With LDA, we obtain for Al2B3N3P2 (R3m) an average DOS within approximately ±0.2 eV of the Fermi level of 0.130 states/eV per atom.

Calculations on Co3AgAl4 (P3m1) with PBEsol yield an average DOS within approximately ±0.2 eV of the Fermi level of 0.846 states/eV per atom, a spin polarisation in the vicinity of the Fermi level of -42.31 % and a maximum local spin moment of 1.392 μB.

With r2SCAN, we obtain for Ge3Si4C3 (Cm) (at 16 GPa) (remark: doubtful: the k-mesh, or the interpolation on it, may be too coarse) an average DOS within approximately ±0.2 eV of the Fermi level of 0.110 states/eV per atom.

Calculations on Mn2Fe5Ni3 (P2/m) with optPBE-vdW (remark: doubtful) yield an average DOS within approximately ±0.2 eV of the Fermi level of 0.971 states/eV per atom, a spin polarisation in the vicinity of the Fermi level of -2.20 % and a maximum local spin moment of 2.556 μB.

Calculations on TiSnTaS6 (R3) (+0.8% biaxial strain in the (0001) plane) with rVV10 yield an average DOS within approximately ±0.2 eV of the Fermi level of 0.226 states/eV per atom, a total energy per atom referenced to zero strain of 1.240 meV per atom and an avg. in-plane stress (+ = tension) of 1.127 GPa.

Calculations on body-centered cubic Ta with MS-B86bl yield an average DOS within approximately ±0.2 eV of the Fermi level of 1.324 states/eV per atom and a Fermi-surface average of v_F of 6.099 10⁵ m/s.

With optB88-vdW, we obtain for ReIr3 (P63/mmc) (remark: doubtful) an average DOS within approximately ±0.2 eV of the Fermi level of 0.799 states/eV per atom.

Calculations on SrCoSb (P6_3/mmc) (on the lattice of SrPdSb) with r2SCAN yield an average DOS within approximately ±0.2 eV of the Fermi level of 1.350 states/eV per atom, a spin polarisation in the vicinity of the Fermi level of -90.20 % and a maximum local spin moment of 1.827 μB.

With optB86b-vdW, we obtain for Pt2Mo-type VNi2 (Immm) an average DOS within approximately ±0.2 eV of the Fermi level of 0.869 states/eV per atom and a Fermi-surface average of v_F of 3.483 10⁵ m/s.

With r2SCAN, we obtain for RuNi2Cu3 (Pm) (+2% biaxial strain in the (010) plane, other dimensions held) an average DOS within approximately ±0.2 eV of the Fermi level of 1.052 states/eV per atom, a total energy per atom referenced to zero strain of 13.10 meV per atom and an avg. in-plane stress (+ = tension) of 8.536 GPa.

With r2SCAN, we obtain for MgZrCo2 (Fm-3m) (+4.5% biaxial strain in the (110) plane) an average DOS within approximately ±0.2 eV of the Fermi level of 0.366 states/eV per atom, a Fermi-surface average of v_F of 3.180 10⁵ m/s, a total energy per atom referenced to zero strain of 43.53 meV per atom and an avg. in-plane stress (+ = tension) of 9.898 GPa.

Calculations on CoCuAl2 (Cmme) with HSE06 yield an average DOS within approximately ±0.2 eV of the Fermi level of 0.070 states/eV per atom.

With HSE06, we obtain for MnP-type NiSi (Pnma) (+2.25% shear strain between [001] and [010]) an average DOS within approximately ±0.2 eV of the Fermi level of 0.187 states/eV per atom.

With PBEsol, we obtain for Pt2PdTeSe5 (Cm) (remark: doubtful) an average DOS within approximately ±0.2 eV of the Fermi level of 0.311 states/eV per atom.

With PBEsol, we obtain for CaPt4In2Sn (R-3m) an average DOS within approximately ±0.2 eV of the Fermi level of 0.376 states/eV per atom, an arithmetic mean of the Voigt and Reuss shear moduli of 12.05 GPa, a Hill-averaged Young's modulus of 35.03 GPa, an elastic stiffness constant C11 of 178.5 GPa, an elastic stiffness constant C12 of 117.2 GPa and an elastic stiffness constant C13 of 100.7 GPa.

With r2SCAN-L, we obtain for Ca4AgSnN2 (Amm2) (+2.4% uniaxial strain along [001]) an average DOS within approximately ±0.2 eV of the Fermi level of 0.282 states/eV per atom.

With WC, we obtain for delta′-Ti2N (I4_1/amd) an average DOS within approximately ±0.2 eV of the Fermi level of 0.429 states/eV per atom.

Calculations on NiSi2P3 (Imm2) (-3% uniaxial strain along [001]) with r2SCAN yield an average DOS within approximately ±0.2 eV of the Fermi level of 0.258 states/eV per atom, a total energy per atom referenced to zero strain of 6.293 meV per atom and a σ (uniaxial, tension positive) of -3.588 GPa.

Calculations on hcp Rb (P63/mmc) with LDA yield an average DOS within approximately ±0.2 eV of the Fermi level of 0.876 states/eV per atom, a Fermi-surface average of v_F of 6.435 10⁵ m/s and an energy relative to bcc of 3.51 meV per atom.

Calculations on V5MnOs4 (P4/mmm) (on the lattice of V5MnFe4) with HSE06 yield an average DOS within approximately ±0.2 eV of the Fermi level of 0.899 states/eV per atom.

With HSE06, we obtain for ordered PuAs0.75P0.25 (Pm-3m) (+0.5% biaxial strain in the (001) plane) (remark: doubtful: the cells may be in different spin or electronic states, so their differences needn't come from the stated change) an average DOS within approximately ±0.2 eV of the Fermi level of 0.614 states/eV per atom, a spin polarisation in the vicinity of the Fermi level of 92.52 % and a maximum local spin moment of 4.704 μB.

With vdW-DF, we obtain for Zr3CrAl2C2 (P3m1) an average DOS within approximately ±0.2 eV of the Fermi level of 0.449 states/eV per atom, a spin polarisation in the vicinity of the Fermi level of 23.09 % and a maximum local spin moment of 1.716 μB.

With BLYP, we obtain for CdTlSbS (R3m) an average DOS within approximately ±0.2 eV of the Fermi level of 0.096 states/eV per atom, an arithmetic mean of the Voigt and Reuss shear moduli of 13.63 GPa, a Hill-averaged Young's modulus of 36.09 GPa, an elastic stiffness constant C11 of 55.88 GPa, an elastic stiffness constant C12 of 25.86 GPa and an elastic stiffness constant C13 of 21.03 GPa.

With r2SCAN, we obtain for CaCoAgSi2 (I-4m2) (on the lattice of CaCoCuSi2) an average DOS within approximately ±0.2 eV of the Fermi level of 0.350 states/eV per atom, a spin polarisation in the vicinity of the Fermi level of 1.46 %, an arithmetic mean of the Voigt and Reuss shear moduli of 75.80 GPa, a Hill-averaged Young's modulus of 195.1 GPa, an elastic stiffness constant C11 of 230.8 GPa and an elastic stiffness constant C12 of 85.17 GPa.

Calculations on Ti2PBi (P6_3/mmc) with vdW-DF2 yield an average DOS within approximately ±0.2 eV of the Fermi level of 0.532 states/eV per atom, an arithmetic mean of the Voigt and Reuss shear moduli of 49.49 GPa, a Hill-averaged Young's modulus of 124.2 GPa, an elastic stiffness constant C11 of 137.7 GPa, an elastic stiffness constant C12 of 58.80 GPa and an elastic stiffness constant C13 of 57.78 GPa.

Calculations on TiCoCu (I4mm) (at 2.5 GPa) with TM yield an average DOS within approximately ±0.2 eV of the Fermi level of 0.696 states/eV per atom, a Fermi-surface average of v_F of 2.303 10⁵ m/s, a spin polarisation in the vicinity of the Fermi level of -43.62 % and a maximum local spin moment of 0.877 μB.

With WC, we obtain for V5RuGe2 (P-4m2) (-2.4% uniaxial strain along [100], other dimensions held) an average DOS within approximately ±0.2 eV of the Fermi level of 0.548 states/eV per atom.

Calculations on Sr5Ag (P4/mmm) with vdW-DF-cx yield an average DOS within approximately ±0.2 eV of the Fermi level of 1.085 states/eV per atom.

Calculations on Sc2SbSe (R-3m) (-2.4% biaxial strain in the (11-20) plane) with r2SCAN yield an average DOS within approximately ±0.2 eV of the Fermi level of 0.467 states/eV per atom, a Fermi-surface average of v_F of 5.087 10⁵ m/s, a total energy per atom referenced to zero strain of 13.04 meV per atom and an avg. in-plane stress (+ = tension) of -3.965 GPa.

Calculations on Ti2Ta2Nb2C3 (C2/m) with LDA+SOC yield an average DOS within approximately ±0.2 eV of the Fermi level of 0.600 states/eV per atom.

With LAK, we obtain for HfTaGe (P4/nmm) (at 5 GPa) an average DOS within approximately ±0.2 eV of the Fermi level of 0.314 states/eV per atom.

With r2SCAN, we obtain for Ti3TaTl2C2 (P3m1) (at 6 GPa) an average DOS within approximately ±0.2 eV of the Fermi level of 0.340 states/eV per atom.